Calculated properties

Q: What does MS-PBEl give for orthorhombic ZnP<sub>2</sub> (Pna2<sub>1</sub>, #33)?
A: The electron effective mass is 0.50 m_e.

Task: estimate the HSE result for a V<sub>Mg</sub><sup>×</sup> center in rhombohedral Sr<sub>3</sub>MgAl<sub>8</sub> (R3m, #160) (calculated in a cell of 48 atoms).
Answer: density of states within about 0.4 eV of the Fermi level 0.450 states/eV per atom

Task: estimate the r²SCAN result for the tetragonal YIrPtSi<sub>2</sub> (100) surface (P4/nmm, #129) (slab thickness = 10.2 Å).
Answer: mean distance to the nearest neighbour 2.520 Å, distance between the film's outermost nuclei 8.514 Å and shortest distance between two atoms 2.328 Å

Task: estimate the r2SCAN+D3(BJ) result for the monoclinic Cs<sub>5</sub>H<sub>4</sub>Br (110) surface (C2/m, #12) (slab thickness = 13.0 Å).
Answer: surface energy 0.27 J/m2

Q: What does PET-MAD-S 1.6 (machine-learned potential) give for Cu4SiGeTe6 (Cm)?
A: The volume is 26.5 Å³/atom.

Q: What does r²SCAN give for the tetragonal PtPd<sub>3</sub>Ni<sub>4</sub> (100) surface (I4/mmm, #139) (slab thickness = 3.8 Å)?
A: The work function is 4.89 eV.

Q: What does GGA-PBEsol give for the orthorhombic Ti<sub>3</sub>Sn (110) surface (Cmcm, #63) (slab thickness = 5.0 Å)?
A: The surface energy is 1.73 J/m2.

Q: What does GGA-PBEsol give for a (100) slab of CaCu<sub>9</sub>Cd<sub>2</sub> (thickness ≈ 8 Å, Hg substituted for the outermost Cd)?
A: The work function is 4.58 eV.

Task: estimate the r²SCAN result for the triclinic Cu<sub>3</sub>Nb<sub>2</sub>O<sub>8</sub> (001) surface (P-1, #2) (slab thickness = 5.8 Å) (remark: not the ground state).
Answer: mean distance to the nearest neighbour 1.850 Å, distance between the film's outermost nuclei 5.017 Å and shortest distance between two atoms 1.820 Å

Q: What does r²SCAN give for a Br<sub>Te</sub> center in cubic CuSbTe (P2<sub>1</sub>3, #198) (on 1 of 8 sublattice sites)?
A: The density of states within about 0.4 eV of the Fermi level is 0.518 states/eV per atom.

Q: What does PBEsol+DMFT give for FeB-type TiB?
A: The largest lasting moment of a d shell in the paramagnet is 0.089 μB and the largest instantaneous moment of a d shell is 1.582 μB.

Task: estimate the r²SCAN result for a Ni<sub>Ta</sub> center in wolframite-type GaTaO<sub>4</sub> (on 1 of 4 sublattice sites).
Answer: substitution energy 10.44 eV